With r²SCAN+rVV10, we obtain for a surface Ru atom (bonded to 12 Ru; 2.1 Å below the surface's top heavy atom; one of 16 alike) of ruthenium (0001) bearing a complete H adlayer in the fcc positions a shortest bond length Ru-Ru of 2.62 Å and a longest bond length Ru-Ru of 2.70 Å.